First-principles data

monoclinic HfO2 (P21/c), Ca on Hf's site, net spin 0 μB at charge 0 and 1 μB at charge -1, in a metastable form at charge -1 by r2SCAN (remark: one charge is never the lowest (negative U); this method missed its lab check) => transition level above valence band (0/-1) 0.52 eV, transition level below conduction band (0/-1) 4.07 eV
Si(111) surface with each topmost Si atom bonded to one H atom, etch step (*Si)3SiCl + H2O(g) → (*Si)2SiCl(OH) + *SiH (H2O breaking the Si-Si back bond), 1.15 nm² surface cell by rev-vdW-DF2//r²SCAN+rVV10 (remark: r2SCAN+rVV10 missed its lab check on barriers) => activation barrier (from the adsorbed state) 1.93 eV, transition-state energy (relative to the separated reactants) 1.78 eV, reverse barrier 1.66 eV
a-Al₂O₃ (7.2 F/nm²), C atom (bonded to H, 2 C and Co; one of 5 alike) of intact adsorbed CoCp(CO)2, areal coverage of 0.90 per square nanometer by PBEsol ΔSCF on r²SCAN+rVV10 geometries (remark: not checked against measurements; one small patch, and a learned potential made the glass; the surface is metastable, as it has a lower form; a bond of the surface opens) => core-level C 1s binding-energy shift (relative to C bonded to H, 2 C and Co in gaseous CoCp(CO)2) 0.04 eV
IrAl (Pm-3m, #221), randomly placed Al atoms on Ir sites, concentration 12% on the iridium sublattice, 6.1 per 100 sites overall by PBEsol => density 12.2 g/cm³, volume change from the perfect crystal with as many sites (uncertain by 0.5 points or more) 1.5 %
(110) facet of RhAl, Al/Rh-terminated, with adsorbed AlCl, surface cell area 1.01 nm² by rev-vdW-DF2 => work function (1.0 per nm²) 5.36 eV, mean Bader charge per adsorbate (1.0 per nm²) 0.92 e, work function (3.0 per nm²) 5.72 eV, mean Bader charge per adsorbate (3.0 per nm²) 0.93 e, work function (4.0 per nm²) 5.75 eV, mean Bader charge per adsorbate (4.0 per nm²) 0.96 e
one Ir adatom on freestanding perfect 1H-MoS₂ monolayer with the in-plane lattice expanded by 4% biaxially by RPBE on r²SCAN+rVV10 geometries (remark: the same calculation in r2SCAN+rVV10 missed its lab check) => binding energy (at its deepest site, against the free atom, positive if bound) 2.82 eV, energy relative to the free atom (at the transition state for passing through) -1.51 eV
ZrO₂:Al,V (9.38 and 9.38 cat%, respectively) in the monoclinic P21/c phase, unstressed, disorder represented by a single Zr₂₆Al₃V₃O₆₄ quasirandom cell by PBEsol (remark: not checked against measurements) => mean optical permittivity 5.46
GaN, point defect Pt_Ga, charge 0, spin 3/2, about C3v symmetry, nucleus: Ga with 4 N at 1.95 to 1.96 Å, 5.17 Å from the atom with the most spin by HSE06 (remark: the isotropic part lacks core polarization) => principal ⁶⁹Ga hyperfine value (smallest in size) -1.61 MHz, principal ⁶⁹Ga hyperfine value (middle in size) -2.07 MHz, principal ⁶⁹Ga hyperfine value (largest in size) -2.07 MHz
gas-phase dissociative ionization e⁻ + Ni(CO)(CNMe) → Ni(CNMe) + CO⁺ + 2 e⁻, CNMe: methyl isocyanide by PBE0-D3(BJ)//ωB97X-D3(BJ) (remark: not checked against measurements) => thermochemical threshold energy at 0 K 16.16 eV
interstitial H in amorphous Ga-Zn oxide (Ga:Zn = 1:2), mean over sites, Fermi level at the conduction band minimum, against ½H2 by r2SCAN (remark: a learned potential made the glass; not checked against measurements; some of its traps are shallow in r2SCAN, and may ionise in a larger cell) => formation energy (charge -1) 0.57 eV
clean Cu₂O(111) surface, ordered monolayer of the thiol C2H6S (R-SH → RS* + H*, R = ethyl, H* on a surface anion), coverage 4.84 molecules nm⁻², 3 per surface cell by r²SCAN+rVV10 on rev-vdW-DF2 geometries (remark: this kind of calculation missed its lab check; such changes were mostly too negative; a non-stoichiometric surface may be more stable; the molecules pull a cation off the surface, and may etch it) => change in work function on coating (the step in the vacuum level, with no band bending) -1.51 eV
gas-phase dissociation Te(vinyl)Cl → Te(vinyl) + Cl by B2GP-PLYP-D3(BJ)//ωB97X-D3(BJ) (remark: not checked against measurements) => bond dissociation energy at 0 K 2.55 eV
OH-terminated amorphous SiO₂ (4.1 OH nm⁻²), (cyclopentadienyl)tris(dimethylamido)hafnium adsorbed on a full inhibitor layer of butyltrihydroxysilane (bound by Si(nBu)(OH)3 + H* → SiC4H11O2* + H2O; 2.8 per nm²), 1.45 nm² slab cell, gas phase at 10 Pa by transition-state theory on rev-vdW-DF2//r²SCAN+rVV10 (remark: not checked against measurements; one patch of a glass that a learned potential made; the slab has a lower form; with estimated vibrations) => log10 of the equilibrium fractional coverage by the intact molecule, ignoring reactions (250 °C) -7.7
gas-phase DEA reaction RhO(OH)₂ + e⁻ → Rh(OH)₂⁻ + O by r²SCAN-D4//ωB97X-D3(BJ) (remark: not checked against measurements) => thermochemical threshold energy at 0 K 2.60 eV
gas-phase dissociation 4-ClC6H4NH2 → C6H6N (SMILES Nc1cc[c]cc1) + Cl, parent molecule: 4-chloroaniline by ωB97M-V//ωB97X-D3(BJ) (remark: not checked against measurements) => bond dissociation energy at 0 K 4.25 eV
disordered RuO2 layer on Ru(0001), with 3.8 OH per nm² (a model of ruthenium's native oxide) versus amorphous SiO2 with 4.1 OH per nm², initial uptake of MoCl5 after the inhibitor bis(dimethylamino)dimethylsilane (100 Pa; a full layer wherever it stays), precursor supplied at 10 Pa by transition-state theory on r²SCAN+rVV10 (no better than guessing on published processes) (remark: this method missed its lab check on sticking probabilities; first steps on ideal surfaces, not a film's selectivity; one patch of a glass that a learned potential made; the slab has a lower form; this approach missed its lab check on selectivity; uptake on oxidised Ru is rough) => log10 of the uptake rate on oxidised Ru over that on SiO2 (250 °C) 6.8
bulk HfF4 (C2/c), etch reaction HfF4(s) + 3 HCl(g) → HfFCl3(g) + 3 HF(g) by RPBE//r²SCAN+rVV10 (remark: only r2SCAN+rVV10 has a lab check's verdict) => overall reaction energy per atom removed 1.14 eV
F-terminated Ge(111), reaction H2(g) + F* → H* + HF(g) (exchange with a surface group; the two bonds swap partners) at a surface Ge atom, 1.25 nm² surface cell by r²SCAN+rVV10 (remark: not checked against measurements) => activation barrier (from the adsorbed state) 1.57 eV, transition-state energy (relative to the separated reactants) 1.53 eV
polar Pca2₁ Hf₀.₅Zr₀.₅O₂ containing Y on 6.25% of cation sites together with compensating O-site vacancies on 1.56% of O sites, (111) film, equibiaxial strain +1%, one SQS realization, cell contents Hf₁₅Zr₁₅Y₂O₆₃ by r2SCAN (remark: not checked against measurements) => lattice constant a 5.295 Å, lattice constant b 5.089 Å, lattice constant c 5.126 Å
dissociative electron attachment to gas-phase GaCl(OH)₂ producing GaCl(OH)⁻ and OH by ωB97M-V//ωB97X-D3(BJ) (remark: not checked against measurements) => thermochemical threshold energy at 0 K 1.52 eV
the gas-phase reaction Bi(OSiMe3)3 → Bi(OSiMe3)2 + OSiMe3 by a collision-limit estimate on PBE0-D3(BJ) (remark: not checked against measurements) => log10 of an upper bound on the high-pressure rate constant in s⁻¹ (200 °C) -17.0, log10 of an upper bound on the high-pressure rate constant in s⁻¹ (300 °C) -10.4, log10 of an upper bound on the high-pressure rate constant in s⁻¹ (400 °C) -5.8
CH₃N(CH₃)CH₂CHNCH₃ adsorbate on CoSi₂(111), Si-terminated by rev-vdW-DF2 (remark: this method missed its lab check on binding energies) => harmonic free energy of adsorption at 10 Pa (200 °C) -0.47 eV, harmonic free energy of adsorption at 10 Pa (300 °C) -0.15 eV, harmonic free energy of adsorption at 10 Pa (400 °C) 0.16 eV
single Ru adatom on N-covered Cu(100) (θ_N = 0.25 ML) by transition-state theory on PBEsol (remark: not checked against measurements; the added element's arrangement is assumed; the prefactor is assumed, and may be tenfold off) => rate per path of hopping in the easiest direction (25 °C) 0.0026 s⁻¹, rate per path of hopping in the easiest direction (100 °C) 4.0 s⁻¹, rate per path of hopping in the easiest direction (250 °C) 19000 s⁻¹, rate per path of hopping in the easiest direction (400 °C) 2.2e+06 s⁻¹
isolated neutral Br–Tl atom pair, lowest-lying state found, measured from the free-atom dissociation limit by scalar-relativistic r²SCAN (remark: not checked against measurements; lacks spin-orbit coupling, which matters here) => interaction energy (1.8 Å apart) 5.344 eV, interaction energy (2 Å apart) -0.226 eV, interaction energy (2.2 Å apart) -2.770 eV
the gas-phase ion-pair formation e⁻ + YCl2Br → YCl2⁺ + Br⁻ + e⁻ by ωB97M-V//ωB97X-D3(BJ) (remark: not checked against measurements) => thermochemical threshold energy at 0 K 7.94 eV
formation of [Hf(C₂O₄)(OH)₂(H₂O)₃] and H₂O from [Hf(OH)₄(H₂O)₂] and C₂H₂O₄ in aqueous solution, ligand, in any protonation state: oxalate by r²SCAN-D4/SMD//B3LYP-D4 with no outer waters (remark: not checked against measurements, and ωB97M-V/SMD's mean absolute error on binding constants is 8.1 log units) => log10 of the equilibrium constant at 25 °C 14.9
MnP-type NiSi, point defect Rh_Ni by RPBE (remark: not checked against measurements) => lowest principal value of the elastic dipole (positive if it expands the crystal) 3.2 eV, middle principal value of the elastic dipole (positive if it expands the crystal) 4.4 eV, highest principal value of the elastic dipole (positive if it expands the crystal) 5.5 eV
aqueous cleavage of the Si-Si bond of SiF-Si at a corner of a ten-atom cage cut from silicon and capped with H, as on a (111) face (a cluster model of silicon) by HF, with 3 extra explicit water molecules and 1 M etchant, via an associative route by r²SCAN-D4/SMD//B3LYP-D4 (remark: this method missed its lab check; a lower path may exist) => Gibbs energy barrier at 25 °C (largest rise from the reactants or any minimum reached first) 103.9 kJ/mol, log10 of the Eyring rate per bond in s⁻¹ (25 °C, 1 mol/L of etchant) -5.4
splitting of chemisorbed HF into fluorine and hydrogen adatoms on Mo(110) pre-covered by fluorine at 7.1 atoms/nm², surface cell area 1.12 nm² by harmonic transition-state theory on r²SCAN+rVV10//rev-vdW-DF2 (remark: the same calculation in rev-vdW-DF2 missed its lab check on clean surfaces' barriers; the layer rearranges into a higher form than its reference, and a lower one may exist; an adsorbed state may be short-lived) => log10 of the forward rate constant in s⁻¹ (200 °C) 9.0, log10 of the forward rate constant in s⁻¹ (300 °C) 9.7, log10 of the forward rate constant in s⁻¹ (400 °C) 10.3
HCl/β-Ga₂O₃(010) (reconstructed, initially bare, HCl coverage 2.9 nm⁻²), 1.37 nm² surface cell by r²SCAN+rVV10 (remark: from a provisional projection) => mean Cl-Ga ICOHP (added Cl bonded to 1 Ga) -7.15 eV, mean Cl-Ga bond order ICOBI (added Cl bonded to 1 Ga) 0.91
bixbyite In2O3 (Ia-3), S on O's site, net spin 0 μB at charge +4 and 1 μB at charge +3, in a metastable form at charge +4 by DD-r²SCAN (remark: the same atoms are lower as another defect; one charge is never the lowest (negative U); one vibration describes it poorly; from an extrapolated curve; such barriers missed their lab check, and real ones can be far lower) => classical capture barrier from the configuration-coordinate curves (electron capture at charge +4) 0.07 eV, Marcus capture barrier (electron capture at charge +4) 0.00 eV
bare Ir(111) slab, surface Ir atom (bonded to 9 Ir, and to Cr of the adsorbate; level with the adsorbate-free surface's top heavy atom; one of 2 alike) beside reacted Cr(CO)6 (split into C4CrO4 (on Ir) and 2 × CO (on Ir)), areal coverage of 0.98 per square nanometer by PBEsol ΔSCF on r²SCAN+rVV10 geometries (remark: its lab check passed, but had no case like this; other products may be lower) => core-level Ir 4f7/2 binding energy (from the Fermi level, calibrated to one measured line) 60.41 eV, core-level Ir 4f7/2 binding-energy shift (relative to the substrate's own line) -0.40 eV